Simulation summary

At the AM05 level, ScCuHfS4 [Imma, No. 74] (remark: doubtful: it includes the strain energy of another functional's geometry) shows a formation energy per atom of -1.4 eV per atom.
At the DFT (r2SCAN) level, Ba2Ga2O5 [Imma] shows a formation energy per atom of -2.5 eV per atom.
At the DFT (LDA) level, Co4ZrTaSi4 [Cmmm, No. 65] (remark: doubtful: it includes the strain energy of another functional's geometry) shows a formation energy per atom of -0.7 eV per atom.
According to DFT-PBEsol, Lu2BiPO8 [C2, No. 5] has a formation energy per atom of -2.5 eV per atom.
According to mBEEF, Ba2SrIn [P4/mmm] has a formation energy per atom of -0.3 eV per atom.
According to PBEsol+D3(BJ), ordered In0.6Ga0.4P0.6As0.4 [R3m, No. 160] (remark: doubtful: it includes the strain energy of another functional's geometry) has a formation energy per atom of -0.2 eV per atom.
At the SCAN+rVV10 level, In2AlGaS2Se2 [Pm] shows a formation energy per atom of -0.7 eV per atom.
According to hybrid DFT (HSE06), Cs2LiYI6 [Fm-3m, No. 225] has a formation energy per atom of -1.7 eV per atom.
At the vdW-DF-cx level, La3AlO [P4/mmm, No. 123] shows a formation energy per atom of -1.3 eV per atom.
At the hybrid DFT (HSE06) level, Hf2Ta2CN3 [Cmmm] (remark: doubtful: it includes the strain energy of another functional's geometry) shows a formation energy per atom of -1.2 eV per atom.
According to PET-OMat-S (machine-learned potential), TlCu3S2 [C2/m, No. 12] has a formation energy per atom of -0.2 eV per atom. Experiment gives it a formation enthalpy of -159.2 kJ/mol (298 K, EMF).
At the DFT (r2SCAN) level, NiAuCu2 [R3m, No. 160] shows a formation energy per atom of 0.1 eV per atom.
At the RPA@r2SCAN level, ReIr3 [P6_3/mmc, No. 194] shows a formation energy per atom of -0.1 eV per atom.
According to hybrid DFT (HSE06), MnMo3S8 [R-3m] (remark: doubtful: it includes the strain energy of another functional's geometry) has a formation energy per atom of -0.5 eV per atom.
According to PET-OMat-S (machine-learned potential), CaPbSe2 [P4/mmm] has a formation energy per atom of -1.3 eV per atom.
At the r2SCAN+D3(BJ) level, YTiAl4 [F-43m, No. 216] shows a formation energy per atom of -0.4 eV per atom.